According to r2SCAN, substitutional Fe on the Zn site (Fe$_{Zn}$) (site 2 of 2) in CdMg$_{2}$O$_{5}$Zn$_{2}$ [R3m, #160] (16.7% Fe-doped) (remark: doubtful: the k-mesh, or the interpolation on it, may be too coarse) has a ⟨d⟩ from the doped site to its 4 NNs of 1.950 Å.
At the r2SCAN level, a GeN$_{2}$Sn(010) slab [Ima2, #46] (7.7 Å thick film) shows an IP of 4.86 eV.
At the r2SCAN level, Au$_{2}$K$_{5}$NaO$_{2}$ [I4/mmm, #139] (remark: doubtful: it includes the strain energy of another functional's geometry) shows an E$_{form}$ of -0.85 eV/atom.
Measurements on OZn (hexagonal, P63mc) find an electron affinity of 4.57 eV. At the PBEsol level, a body-centered tetragonal OZn(100) slab (5.5 Å thick film) shows an E$_{vac}$ − E$_{CBM}$ of 4.08 eV.
At the PBE+D3(BJ) level, a freestanding sheet of In$_{2}$SSe [P3m1, #156] (4 monolayers) shows a calculated energy gap of 0.72 eV.
According to SCAN, the (010) surface of YF3 [Pnma] (6.9 Å film) has an E$_{vac}$ − E$_{CBM}$ of 1.82 eV.
At the LDA level, a neutral missing O atom (v$_{O}$) (4-fold site) in Ba$_{2}$CaO$_{6}$W [I4/m, #87] (supercell size: 30 atoms) (remark: doubtful) shows a net spin magnetisation per cell of 0.153 μ_B and a maximum local spin moment of 0.018 μ_B.
At the PBE level, substitutional Pb on the Al site (Pb$_{Al}$) (site 1 of 2) in Al$_{3}$As$_{5}$In$_{2}$ [C2, #5] (1/9 substitution) (remark: doubtful) shows a net spin magnetisation per cell of 0.381 μ_B and a maximum local spin moment of 0.033 μ_B.
At the PBEsol level, a N$_{5}$Nb$_{4}$(001) slab [I4/m, #87] (6.4 Å thick film) shows a work function φ of 3.28 eV.
According to r2SCAN+D3(BJ), Ga$_{4}$SeTe$_{3}$ [P3m1, #156] has an a of 3.997 Å and a unit-cell parameter c of 16.72 Å.
At the PBEsol level, a SSn(010) slab [Pnma, #62] (4.0 Å thick film) shows an average nearest-neighbor distance ⟨d$_{NN}$⟩ of 2.551 Å, a vertical distance between the film's topmost and bottommost nuclei of 1.945 Å and a shortest interatomic distance of 2.551 Å.
At the LDA level, a neutral Cu vacancy (site 4 of 4) in AuCu2I3 [P3m1] (36-atom cell, from the pure elements) (remark: doubtful: it includes the strain energy of another functional's geometry) shows a formation energy of -0.33 eV.
At the LDA level, a freestanding sheet of GaS [R-3m, #166] (2 monolayers) (remark: doubtful: it includes the strain energy of another functional's geometry) shows a cleaving energy of 0.16 J/m2.
At the r2SCAN level, Al substituting for Si (8-fold site) in ZrCuSi2 [P4/nmm] (1 in 16) shows a substitution energy of 0.44 eV.
At the HSE06 level, an AlGa$_{2}$In$_{2}$Sb$_{5}$(11-20) slab [R3m, #160] (9.0 Å thick film) shows a calculated direct band gap of 1.527 eV.
At the HSE06 level, YScAl2O6 [R32] (remark: doubtful: it includes the strain energy of another functional's geometry) shows an E$_{mix}$ (ref. YAlO$_{3}$ and ScAlO$_{3}$, both R-3c) of 13.56 meV per atom.
At the PBE level, the neutral F self-interstitial (F$_{i}$) in rutile F$_{2}$Ni (Ni-rich limit, 24-atom supercell) (remark: doubtful) shows a formation energy of 3.41 eV.
At the MS2 level, AsKMg$_{2}$O$_{3}$Zn$_{2}$ [Amm2, #38] (remark: doubtful: it includes the strain energy of another functional's geometry) shows an E$_{mix}$ (ref. KZn$_{4}$AsO$_{3}$ and KMg$_{4}$AsO$_{3}$, both P-6m2) of -40.26 meV per atom.
According to PBE, a CrGe$_{2}$Si$_{2}$W(010) slab [Amm2, #38] (4.6 Å thick film) (remark: doubtful) has a calculated energy gap of 0.00 eV.
At the PBE level, a thin (010)-oriented layer of N$_{2}$NbTa (film thickness ~12 Å, plane indexed on the ordered lattice, C replacing the outermost N atoms) shows a work function φ of 4.49 eV.
According to rev-vdW-DF2, Sn3GeAsS2Cl [Pm] has an E$_{mix}$ (ref. Sn$_{4}$AsS$_{2}$Cl and Ge$_{4}$AsS$_{2}$Cl, both Pm) of -20.22 meV per atom.
According to r2SCAN, a monoclinic OTi(100) slab (5.3 Å thick film) has a calculated energy gap of 0.00 eV.
At the PBEsol level, substitutional N on the C site (N$_{C}$) (site 6 of 6) in C$_{2}$SiTi [P3m1, #156] (1/18 substitution) (remark: doubtful: the moment doesn't fit the electron count, so bands are partly filled on this k-mesh) shows a net spin magnetisation per cell of 0.741 μ_B and a maximum local spin moment of 0.091 μ_B.
According to PBE, a neutral missing Zn atom (v$_{Zn}$) (site 1 of 2) in CdMg$_{2}$Te$_{4}$Zn [P1, #1] (32-atom supercell, elemental reference states) has a formation energy of 2.67 eV.